According to r2SCAN, of the electrons alone, at long wavelengths, TlInCl2 (Fm-3m) has a Δn of 0.000 and a refraction index of 2.413. According to HSE06, of the electrons alone, at long wavelengths, SrTl₂F₄ (No. 139) has a Δn of 0.030 and a refraction index of 1.680. According to r2SCAN, of the electrons alone, at long wavelengths, Sn₃Hg₂S₈ (No. 166) has a Δn of 0.468 and a refraction index of 2.793. At the r2SCAN, of the electrons alone, at long wavelengths level, Al₂TeSe₄ (No. 87) shows a Δn of 0.638 and a refraction index of 2.828. According to r2SCAN, of the electrons alone, potassium calcium bromide (KCaBr₃) (No. 63) has a Δn of 0.022 and a refraction index of 1.714. According to r2SCAN, of the electrons alone, tantalum oxytrifluoride (TaOF₃) (No. 44) has a Δn of 0.427 and a refraction index of 1.785. According to r2SCAN, of the electrons alone, at long wavelengths, BiRbS₂ (No. 166) has a Δn of 0.722. At the r2SCAN, of the electrons alone level, BiSb₃O₆ (No. 1) shows a Δn of 0.248 and a refraction index of 2.219. According to r2SCAN, of the electrons alone, lead iodide (PbI₂) (No. 51) has a Δn of 0.266 and a refraction index of 2.391. In the lab, PbI2 (P-3m1) shows a refractive index of 2.7. At the r2SCAN, of the electrons alone, at long wavelengths level, CdScLiP₂ (No. 156) shows a Δn of 0.125 and a refraction index of 3.610. According to r2SCAN, of the electrons alone, at long wavelengths, InSiTe3 (P-31m) has a Δn of 0.605 and a refraction index of 3.320. At the r2SCAN, of the electrons alone level, CsSnBr3 (I4/mcm) shows a Δn of 0.184 and a refraction index of 2.425. At the r2SCAN, of the electrons alone, at long wavelengths level, ZrCuKSe₃ (No. 63) shows a Δn of 1.138 and a refraction index of 2.998. At the r2SCAN, of the electrons alone, at long wavelengths level, Hg₂Sb₃Br (No. 15) shows a Δn of 0.376 and a refraction index of 3.609. At the r2SCAN, of the electrons alone level, bismuth disulfide (BiS₂) (No. 12) shows a Δn of 0.604 and a refraction index of 3.460. At the r2SCAN, of the electrons alone level, titanyl sulfate (TiO(SO₄)) (No. 36) shows a Δn of 0.155 and a refraction index of 1.909. At the r2SCAN, of the electrons alone, at long wavelengths level, sodium yttrium fluoride (NaYF₄) (No. 143) shows a Δn of 0.023 and a refraction index of 1.516. According to r2SCAN, of the electrons alone, SrLiP (No. 62) has a Δn of 0.042 and a refraction index of 2.660. According to r2SCAN, of the electrons alone, at long wavelengths, AgLuTe₂ (No. 166) has a Δn of 0.137 and a refraction index of 3.154. At the r2SCAN, of the electrons alone, at long wavelengths level, ScK₃Cl₆ (No. 14) shows a Δn of 0.017 and a refraction index of 1.643. At the r2SCAN, of the electrons alone, at long wavelengths level, Au₃Rb₃As₂ (No. 166) shows a Δn of 0.475 and a refraction index of 2.705. According to r2SCAN, of the electrons alone, at long wavelengths, Cs2SiAs2 (Ibam) has a Δn of 0.523 and a refraction index of 2.367. At the r2SCAN, of the electrons alone, at long wavelengths level, sodium tin trichloride (NaSnCl₃) (No. 161) shows a Δn of 0.020 and a refraction index of 1.814. According to r2SCAN, of the electrons alone, at long wavelengths, 2H-CdI2 (P-3m1) has a Δn of 0.180 and a refraction index of 2.202. In experiments on CdI2 (phase not stated), the size of the birefringence is 0.2 (single crystal, at 650 nm, approximate, uniaxial negative) and the refractive index is 2.7 (at 600 nm).